| Formula | Symmetry | Case | Theory | Specific surface energy [J/m²] |
|---|---|---|---|---|
| Y3Sc2 | C2/c | (001) surface, 8.3 Å film | r²SCAN | 1.27 |
| (110)-oriented WFePt2 surface | No. 123 | 5.8 Å film | MACE-MPA-0 (machine-learned potential) | 2.32 |
| (100)-oriented TbPd2Ge2 surface | No. 139 | 8.4 Å film | PET-OMat-S (machine-learned potential) | 1.13 |
| (110)-oriented ordered MgSe0.5Te0.5 surface | No. 123 | 8.6 Å film | r²SCAN | 0.28 |